Computed values

## trigonal GdMn2Sb2 in P-3m1, trigonal
MACE-MPA-0 (machine-learned potential) results
formation enthalpy: -0.25 eV per atom

## trigonal Ga7AlSb8 in P3m1, trigonal
TPSS results
remark: doubtful: it includes the strain energy of another functional's geometry
formation enthalpy: -0.12 eV per atom

## tetragonal MnFeCo3Ni3 in P4mm, tetragonal
GGA-PBEsol results
formation enthalpy: -0.01 eV per atom

## monoclinic LaYNb2O8 in C2, monoclinic
r²SCAN results
remark: doubtful: it includes the strain energy of another functional's geometry
formation enthalpy: -3.42 eV per atom

## cubic mercuric sulfate in F-43m, cubic
GGA-PBEsol results
formation enthalpy: -0.93 eV per atom
measured: HgSO4 (Pmn21): formation enthalpy = -707.5 kJ/mol (298 K)

## Sn4C3Ge in P3m1
LDA results
remark: doubtful: it includes the strain energy of another functional's geometry
formation enthalpy: 0.78 eV per atom

## monoclinic In5GaSb3As3 in Cm, monoclinic
PET-MAD-S 1.6 (machine-learned potential) results
formation enthalpy: -0.28 eV per atom

## monoclinic Na2Mn2B2O7 in Cc, monoclinic
PBE+U results
formation enthalpy: -2.28 eV per atom

## rhombohedral Li6MoO6 in R-3, rhombohedral
GGA-PBEsol results
formation enthalpy: -2.01 eV per atom

## rhombohedral CsAuF2 in R-3m, rhombohedral
revPBE results
formation enthalpy: -1.52 eV per atom

## tetragonal Fe5Co4Ni in P4/mmm, tetragonal
GGA-PBE results
remark: doubtful: it includes the strain energy of another functional's geometry
formation enthalpy: -0.04 eV per atom

## tetragonal RbBr2I in P4/mmm, tetragonal
GGA-PBEsol results
formation enthalpy: -0.94 eV per atom